Computed values

compound & system & method & remark & shortest O–Al bond [Å] & d_max(O–Al) [Å] & d(O–Al_ads) [Å] \\
\hline
hydroxylated α-Al2O3(0001), with 15.3 bridging OH per nm² & surface O atom (bonded to 2 Al, and to Al of the adsorbate; level with the adsorbate-free surface's top heavy atom) beside the adsorbed product of the step O-AlMe(OiPr)* + H2O → O-Al(OH)(OiPr)* + CH4 (earlier: AlMe2(OiPr) monomer binds at O-H and loses Me as CH4), coverage 0.73 per nm² & r2SCAN+rVV10 & the product may have lower forms & 1.80 & 1.87 & 1.75 \\